Simulation summary

With LAK on r2SCAN geometries, we obtain for an H atom (neighbours Ga at 1.56 Å (which has 3 O); nearest O at 2.73 and 2.87 Å) at an O vacancy holding one H (charge 0; as H on metal; the missing O was bonded to 1 In and 2 Ga; nearest metals Ga at 1.8 Å, Ga at 2.3 Å, Ga at 3.1 Å, In at 3.4 Å and Ga at 3.5 Å) in a-InGaZnO (In:Ga:Zn = 1:2:1) (remark: not checked against measurements; a learned potential made the glass; this form is never the stable one in HSE06) an isotropic hyperfine constant A_iso of ¹H of 14.7 MHz, a smallest-magnitude principal value of the ¹H hyperfine tensor of 12.3 MHz, a ¹H HFCC (intermediate-magnitude principal component) of 12.6 MHz and a ¹H A-tensor principal value (largest by absolute value) of 19.3 MHz.
Calculations on an H atom (neighbours Ga at 1.58 Å (which has 3 O), Ga at 1.77 Å (4 O); nearest O at 2.30 and 2.46 Å) at an O vacancy with two H 3.8 and 4.0 Å away (charge +1; as unbonded H and H on metal; the missing O was bonded to 3 Ga; the metals nearest to the vacant site are Ga at 1.7 Å, Ga at 2.1 Å, Ga at 2.5 Å, Ga at 3.0 Å and Ga at 3.4 Å) in a-GaZnO (Ga:Zn = 5:1) with HSE06 on r2SCAN geometries (remark: a learned potential made the glass; this form is never the stable one in HSE06) yield an isotropic hyperfine constant A_iso of ¹H of 5.2 MHz, a smallest-magnitude principal value of the ¹H hyperfine tensor of 3.2 MHz, a ¹H HFCC (intermediate-magnitude principal component) of 3.4 MHz and a ¹H A-tensor principal value (largest by absolute value) of 9.1 MHz.
Calculations on an H that isn't a hydroxyl's at an O vacancy holding one H (charge 0; with one electron trapped on metals) in a-InGaZnO (In:Ga:Zn = 4:2:3) with LAK on r2SCAN geometries (remark: not checked against measurements; a learned potential made the glass; such forms are almost never the stable ones; most sites may ionize in a larger cell; some sites have a separate and much higher structure than the next lower charge's) yield a mean ¹H Fermi contact hyperfine coupling across 12 sites of 102 MHz, an isotropic part of the hydrogen-1 hyperfine tensor (lowest of 12 sites) of 5.0 MHz, a maximum isotropic ¹H hyperfine coupling constant over 12 sites of 355 MHz and a spread (1 s.d.) of the isotropic hyperfine constant a_iso of ¹H among 12 sites of 94 MHz.
Calculations on an H atom (neighbours Ga at 1.74 Å (which has 4 O), Zn at 1.79 Å (4 O); nearest O at 2.45 and 2.48 Å) at an O vacancy holding one H (charge 0; as H on metal; the missing O was bonded to 2 In and 1 Zn; nearest metals In at 2.0 Å, In at 2.0 Å, Zn at 2.2 Å, Ga at 2.9 Å and Ga at 3.0 Å) in amorphous InGaZnO4 with LAK on r2SCAN geometries (remark: not checked against measurements; a learned potential made the glass; it may ionize in a larger cell; this form is never the stable one in HSE06) yield an isotropic hyperfine constant A_iso of ¹H of 73.2 MHz, a smallest-magnitude principal value of the ¹H hyperfine tensor of 69.6 MHz, a ¹H HFCC (intermediate-magnitude principal component) of 70.3 MHz and a ¹H A-tensor principal value (largest by absolute value) of 79.8 MHz.
With DFT-r2SCAN, we obtain for an H atom (neighbours Ga at 1.63 Å (which has 2 O), In at 2.14 Å (5 O), In at 2.43 Å (5 O); nearest O at 2.57 and 2.63 Å) at an O vacancy holding one H (charge 0; as H on metal; the missing O was bonded to 3 In and 1 Ga; nearest metals Ga at 1.7 Å, In at 2.2 Å, In at 2.7 Å, In at 2.8 Å and Ga at 3.5 Å) in a-InGaO (In:Ga = 1:1) (remark: not checked against measurements; a learned potential made the glass; this form is never the stable one in HSE06) an isotropic hyperfine constant A_iso of ¹H of 138 MHz, a smallest-magnitude principal value of the ¹H hyperfine tensor of 133 MHz, a ¹H HFCC (intermediate-magnitude principal component) of 135 MHz and a ¹H A-tensor principal value (largest by absolute value) of 144 MHz.
Calculations on an H that isn't a hydroxyl's at an O vacancy holding one H (charge 0; with one electron trapped on metals) in a-InZnO (In:Zn = 1:3) with DFT-r2SCAN (remark: not checked against measurements; a learned potential made the glass; such forms are almost never the stable ones; most sites may ionize in a larger cell; some sites aren't minima in HSE06) yield a mean ¹H Fermi contact hyperfine coupling across 4 sites of 74 MHz, an isotropic part of the hydrogen-1 hyperfine tensor (lowest of 4 sites) of 9.0 MHz, a maximum isotropic ¹H hyperfine coupling constant over 4 sites of 163 MHz and a spread (1 s.d.) of the isotropic hyperfine constant a_iso of ¹H among 4 sites of 75 MHz.
With LAK on r2SCAN geometries, we obtain for an H atom (neighbours Ga at 1.54 Å (which has 3 O), Ga at 1.94 Å (5 O); nearest O at 2.34 and 2.57 Å) at an O vacancy holding one H (charge 0; as H on metal; the missing O was bonded to 1 In and 2 Ga; nearest metals Ga at 1.7 Å, Ga at 1.9 Å, Ga at 3.0 Å, Ga at 3.2 Å and In at 3.3 Å) in amorphous In-Ga oxide (In:Ga = 1:2) (remark: not checked against measurements; a learned potential made the glass; it may ionize in a larger cell; this form is never the stable one in HSE06) an isotropic hyperfine constant A_iso of ¹H of 3.1 MHz, a smallest-magnitude principal value of the ¹H hyperfine tensor of 1.9 MHz, a ¹H HFCC (intermediate-magnitude principal component) of 2.5 MHz and a ¹H A-tensor principal value (largest by absolute value) of 4.9 MHz.
Calculations on an H that isn't a hydroxyl's at an O vacancy holding one H (charge 0; with one electron trapped on metals) in a-InZnO (In:Zn = 5:1) with HSE06 on r2SCAN geometries (remark: not checked against measurements; a learned potential made the glass; such forms are almost never the stable ones; most sites may ionize in a larger cell; some sites ionize in HSE06; some sites have a separate and much higher structure than the next lower charge's) yield a mean ¹H Fermi contact hyperfine coupling across 7 sites of 43 MHz, an isotropic part of the hydrogen-1 hyperfine tensor (lowest of 7 sites) of 15 MHz, a maximum isotropic ¹H hyperfine coupling constant over 7 sites of 74 MHz and a spread (1 s.d.) of the isotropic hyperfine constant a_iso of ¹H among 7 sites of 23 MHz.